Computed values

GaAlAu$_{2}$Zr$_{2}$ (P$\bar{4}$m2)
functional: DFT-PBEsol
volume: 20.2 Å³ per atom

RbCO (Fmmm)
functional: SevenNet-0 (machine-learned potential)
volume: 22.8 Å³ per atom

LaH$_{2}$Br (C2/m)
functional: BEEF-vdW
volume: 19.7 Å³ per atom

Co$_{2}$Fe$_{8}$Si (C2/m)
functional: r2SCAN+rVV10
volume: 11.3 Å³ per atom